formula; system; theory; remark; result
m-Hf₀.₅Zr₀.₅O₂ (111) slab in vacuum (P21/c, 5 cation layers); Hf and Zr in alternate planes, with 1 NH3 taken up on each face per 49 Å² cell; r2SCAN+rVV10; not checked against measurements; "avg. cation Bader charge, cation layer no. 1 from surface, avg. of both faces 2.63 e; avg. cation Bader charge, cation layer no. 2 from surface, avg. of both faces 2.67 e; avg. cation Bader charge, cation layer no. 3 from surface, avg. of both faces 2.66 e"
a free-standing (001) film of 3 cation layers cut from polar orthorhombic (Pca21) HfO2; polar axis c, 1×2 cell, with 1 × (O²⁻ added on the positive face and O²⁻ taken off on the negative face) per 52 Å² cell; r2SCAN+rVV10; "not checked against measurements; it may have no barrier to the lower form; only metastable"; "average net cation charge from Bader analysis in cation layer 1, counted from the face with positive bound charge 2.56 e; average net cation charge from Bader analysis in cation layer 2, counted from the face with positive bound charge 2.64 e; average net cation charge from Bader analysis in cation layer 3, counted from the face with positive bound charge 2.58 e"